First-principles data

Calculations on GeSi5 (space group C222) (ε_biax = -1.5% in the (001) plane) with SG4 yield a strain energy of 4.809 meV per atom and an average of the two in-plane principal stresses (tension taken as positive) of -2.554 GPa.